First-principles data

compound, symmetry, functional, remark, result, measured
wittichenite BiCu3S3, -, r²SCAN+D4, -, frequency of the highest optical mode at Γ with LO–TO splitting 356 cm⁻¹, -
CaO, -, revPBE, -, frequency of the highest optical mode at Γ with LO–TO splitting 526 cm⁻¹; LO phonon frequency at Γ 526 cm⁻¹, "zone-centre LO phonon 587 cm⁻¹ (NaCl type, infrared reflection analysis)"
rock-salt AgBr, -, B3LYP, -, frequency of the highest optical mode at Γ with LO–TO splitting 116 cm⁻¹; LO phonon frequency at Γ 116 cm⁻¹, zone-centre LO phonon 138 cm⁻¹ (NaCl type)
stannite Cu2ZnSnSe4, -, vdW-DF-cx, "the same as without the splitting, since it is a metal in vdW-DF-cx", frequency of the highest optical mode at Γ with LO–TO splitting 222 cm⁻¹, -
CdO, Fm-3m, HSE06 hybrid DFT, -, frequency of the highest optical mode at Γ with LO–TO splitting 471 cm⁻¹; LO phonon frequency at Γ 471 cm⁻¹, zone-centre LO phonon 527 cm⁻¹ (cubic)
tetragonal BiOI, P4/nmm, DFT (PBE), -, frequency of the highest optical mode at Γ with LO–TO splitting 464 cm⁻¹, -
1T-PtS2, P-3m1, r²SCAN+D3, -, frequency of the highest optical mode at Γ with LO–TO splitting 346 cm⁻¹, -
MnWO4, P2/c, r²SCAN+D4, with HSE06's ε∞, frequency of the highest optical mode at Γ with LO–TO splitting 883 cm⁻¹, -
cubic SrTiO3, -, revPBE, -, frequency of the highest optical mode at Γ with LO–TO splitting 711 cm⁻¹, -
zircon-type TmPO4, -, BLYP, -, frequency of the highest optical mode at Γ with LO–TO splitting 1122 cm⁻¹, -
SrFe2As2, I4/mmm, r2SCAN meta-GGA, "the same as without the splitting, since it is a metal in r²SCAN", frequency of the highest optical mode at Γ with LO–TO splitting 256 cm⁻¹, -
rock-salt RbBr, -, PBE0, -, frequency of the highest optical mode at Γ with LO–TO splitting 120 cm⁻¹; LO phonon frequency at Γ 120 cm⁻¹, zone-centre LO phonon 127 cm⁻¹ (infrared reflectivity oscillator fit)
rock-salt NbC, Fm-3m, rVV10, "the same as without the splitting, since it is a metal in rVV10", frequency of the highest optical mode at Γ with LO–TO splitting 498 cm⁻¹, -
Bi2Mo2O9, P2_1/c, r²SCAN+D3, D3 may have made this false, frequency of the highest optical mode at Γ with LO–TO splitting 926 cm⁻¹, -
Ba2CuTeO6, C2/m, "r²SCAN, harmonic", with Born charges and ε∞ in PBEsol+U, frequency of the highest optical mode at Γ with LO–TO splitting 707 cm⁻¹, -
K2CrO4, Pnma, DFT-LDA, -, frequency of the highest optical mode at Γ with LO–TO splitting 996 cm⁻¹, -
stibnite Sb2S3, -, r²SCAN0, -, frequency of the highest optical mode at Γ with LO–TO splitting 376 cm⁻¹, -
zero-dimensional perovskite Cs4PbBr6, R-3c, DFT (PBE), -, frequency of the highest optical mode at Γ with LO–TO splitting 119 cm⁻¹, -
211 MAX phase V2AlC, -, RPBE, "the same as without the splitting, since it is a metal in RPBE", frequency of the highest optical mode at Γ with LO–TO splitting 682 cm⁻¹, -
La2Hf2O7 pyrochlore, -, "r²SCAN, harmonic", -, frequency of the highest optical mode at Γ with LO–TO splitting 756 cm⁻¹, -
rock-salt AgF, Fm-3m, DFT-LDA, "the same as without the splitting, since it is a metal in LDA", frequency of the highest optical mode at Γ with LO–TO splitting 211 cm⁻¹, zone-centre LO phonon 9.6 THz (NaCl structure)
orthorhombic K3SbS4, -, BLYP, -, frequency of the highest optical mode at Γ with LO–TO splitting 352 cm⁻¹, -
YLF (LiYF4), -, HSEsol, -, frequency of the highest optical mode at Γ with LO–TO splitting 589 cm⁻¹, -
HgCl, I4/mmm, HSE06 hybrid DFT, -, frequency of the highest optical mode at Γ with LO–TO splitting 301 cm⁻¹, -
AgAuTe4, P2/c, DFT (PBE), "the same as without the splitting, since it is a metal in PBE", frequency of the highest optical mode at Γ with LO–TO splitting 163 cm⁻¹, -
alpha-Li2IrO3, C2/m, vdW-DF-cx, "the same as without the splitting, since it is a metal in vdW-DF-cx", frequency of the highest optical mode at Γ with LO–TO splitting 599 cm⁻¹, -
hcp Mg, P63/mmc, DFT (PBE), "the same as without the splitting, since it has no polar mode", frequency of the highest optical mode at Γ with LO–TO splitting 248 cm⁻¹, -
KNb3O8, Cmcm, r²SCANh, -, frequency of the highest optical mode at Γ with LO–TO splitting 1021 cm⁻¹, -
ZnTe, F-43m, revPBE, -, frequency of the highest optical mode at Γ with LO–TO splitting 189 cm⁻¹; LO phonon frequency at Γ 189 cm⁻¹, "zone-centre LO phonon 210 cm⁻¹ (low temperature, from phonon peak separation, cathodoluminescence phonon replicas)"
spinel ZnCr2O4, -, r²SCAN+U, with HSE06's ε∞, frequency of the highest optical mode at Γ with LO–TO splitting 716 cm⁻¹, -
BiTeI, P3m1, PBE0, -, frequency of the highest optical mode at Γ with LO–TO splitting 157 cm⁻¹, -
alpha-Ti3AlC2, -, HSE06+D3, "the same as without the splitting, since it is a metal in HSE06+D3", frequency of the highest optical mode at Γ with LO–TO splitting 722 cm⁻¹, -